N dangling bond (backed by two Si) near the interface of Si3N4 on GaN(1-100), 3.4 Å into the amorphous Si3N4 from interface 2, total charge 0, reaction: N• + H2 → N-H + H; r²SCAN (remark: one path at one site in one model; the released atom ends up bonded, not free; more than one step, with one saddle converged; not checked against measurements); Ea,fwd 0.10 eV
CH3I(a) → CH3(a) + I(a) on the Al-terminated (10-11) face of Ni2Al3; harmonic transition-state theory on optB88-vdW//rev-vdW-DF2 (remark: the same calculation in rev-vdW-DF2 missed its lab check on barriers); log10 of the forward rate coefficient in s⁻¹ at 200 °C 9.9; log10 of the forward rate coefficient in s⁻¹ at 300 °C 10.4; log10 of the forward rate coefficient in s⁻¹ at 400 °C 10.8; log₁₀(k_−1/s⁻¹), reverse step, per site with θ = 1 for each reacting adsorbate, T = 300 °C -10.7; log10 of the reactive uptake coefficient per gas-surface collision at T = 300 °C 0.0
α-cristobalite SiO2(101) with 4.9 single silanols per nm², band of the antisymmetric C-H stretch of CH3 bonded to N (the higher in wavenumber of 2 such; 6 modes per cell) at the reacting site after the step La-O-H* + Hf(NMe2)4 → La-O-Hf(NMe2)3* + HNMe2 (earlier: LaCp3 binds at O-H and loses Cp as CpH, then H2O replaces the grafted group's Cp with OH, releasing CpH (twice)), 1.6 nm² cell; PBEsol (remark: not checked against measurements; another conformer than in r2SCAN+rVV10; other bonds also changed, which the equation doesn't show; the product may have lower forms); infrared intensity per cell for polarization perpendicular to the surface 15 km/mol
the reaction Al(dmap)(CH3)* → Al(dmap)* + CH3* on Al/Ni-terminated NiAl(110) precovered with 3.2 Al(CH3) per nm², 0.94 nm² cell, dmap: 1-dimethylamino-2-propoxide; r²SCAN+rVV10//rev-vdW-DF2 (remark: the same calculation in rev-vdW-DF2 missed its lab check on clean surfaces' barriers); Ea from the adsorbed reactant 1.13 eV; Ea of the reverse step, with the products adsorbed apart as the reference 0.61 eV; change in transition-state energy from the clean surface, with both energies relative to the gas 0.06 eV